{"compound": "hexagonal LuRbS2", "space_group": "P63/mmc, no. 194", "method": "r2SCAN", "shear modulus [GPa]": 31, "modulus of elasticity in tension [GPa]": 77}
{"compound": "BaO", "space_group": "F-43m", "method": "r2SCAN", "net magnetization [Bohr magnetons per atom]": 0.00}
{"compound": "orthorhombic BaO6Te2", "space_group": "Cmcm, no. 63", "method": "PBE", "calculated minimum direct energy gap [eV]": 2.12}
{"compound": "tetragonal Cl5K2Mn", "space_group": "P4/mmm, no. 123", "system": "transition: Néel", "method": "r2SCAN linear response", "Curie-Weiss temperature from linear response [K]": -262, "linear-response magnon bandwidth W [meV]": 38, "spin-wave velocity (linear response) [km/s]": 27.8}
{"compound": "trigonal Ca3Cu2P4Zn2", "space_group": "P-3m1, no. 164", "method": "PBE", "ΔEf [eV per atom]": -0.81}
{"compound": "orthorhombic CrLi4Mn2P3", "space_group": "Cmme, no. 67", "method": "r2SCAN", "net magnetization [Bohr magnetons per atom]": 0.00}
{"compound": "Na3CuBe2As3", "space_group": "P-62m", "method": "the learned potential PET-MAD, at its own relaxed structure and not DFT's", "volume after relaxation with a machine learning potential [Å3/atom]": 19.34, "MLIP formation energy (MLIP-relaxed structures) [eV per atom]": -0.418, "energy relative to competing phases from a machine-learning potential at its own optimized geometries [meV atom⁻¹]": 60}
{"compound": "tetragonal AlMg2RbSe4", "space_group": "I-42m, no. 121", "method": "r2SCAN", "ΔEf [eV per atom]": -1.30}
{"compound": "monoclinic Fe2Na3O6Pd", "space_group": "C2/m, no. 12", "method": "r2SCAN+U", "max. atomic moment [Bohr magnetons]": 4.00, "energy by which FM order is favored over the best competing order [meV per magnetic atom]": -1}
{"compound": "CsZnCoF6", "space_group": "Imma", "method": "PBEsol+DMFT at 600 K, paramagnetic", "largest instantaneous local magnetic moment along one axis from DMFT [Bohr magnetons]": 3.83, "largest long-lived local moment along one axis in paramagnetic DMFT [Bohr magnetons]": 3.8, "PM-phase electronic gap within DMFT [eV]": 3.9}
{"compound": "monoclinic H2PRb", "space_group": "P21/m, no. 11", "method": "G0W0 with the Bethe-Salpeter equation (from r2SCAN)", "calculated optical energy gap from BSE on top of G0W0 [eV]": 3.29, "lowest direct excitonic transition energy from G₀W₀ and the Bethe–Salpeter equation [eV]": 3.29, "calculated binding energy of the exciton associated with the optical gap [eV]": 1.02}
{"compound": "MgZn2-type Tc2Th", "method": "r2SCAN", "net magnetization [Bohr magnetons per atom]": 0.00}